Calculated properties

Be3CuO4 [Amm2] / PBE / lowest optical-branch frequency at the BZ center (negative for an imaginary mode): 29.76 cm⁻¹